First-principles data

At the B3LYP-D4/C-PCM level, H3PO4-promoted Si–N hydrolysis of the silicon nitride model cluster SiH(OH)2-NHSiH3 in water (explicit solvation by 3 further H2O, 1 mol dm⁻³ etchant, by an associative mechanism) (remark: this method missed its lab check; ωB97M-V's Si-N barriers are far below those from measured etch rates) shows a Gibbs energy change at 25 °C on going from the structure at the foot of the ωB97M-V barrier to the one at its top of 41.4 kJ mol⁻¹.
According to B3LYP-D4/C-PCM, the reaction of water with Si(OH)3-OGe(OH)3 (SiGe oxide cluster model) that breaks the Si–O bond in aqueous solution (3 additional explicit water molecules, pure water, associative mechanism) (remark: this method missed its lab check) has a Gibbs energy change at 25 °C on going from the structure at the foot of the ωB97M-V barrier to the one at its top of 76.0 kJ mol⁻¹.
According to B3LYP-D4/C-PCM, Si–O scission (cluster: Si(CH3)(OH)2-OH, model for: low-k SiCOH, etchant: aq. HF with H3O⁺) (3 additional explicit water molecules, 1 M preassociated etchant, associative pathway) (remark: this method missed its lab check) has a Gibbs energy change at 25 °C on going from the structure at the foot of the ωB97M-V barrier to the one at its top of 67.6 kJ mol⁻¹.
At the B3LYP-D4/C-PCM level, Ge-Si bond breaking by H2O in the water-solvated Ge(SiH3)F2-SiH3 cluster model of SiGe (microsolvated by 3 additional waters, in pure water, direct adduct-free channel) (remark: this method missed its lab check; ωB97M-V's barriers for Ge and SiGe are far above those from measured etch rates) shows a Gibbs energy change at 25 °C on going from the structure at the foot of the ωB97M-V barrier to the one at its top of 174.7 kJ mol⁻¹.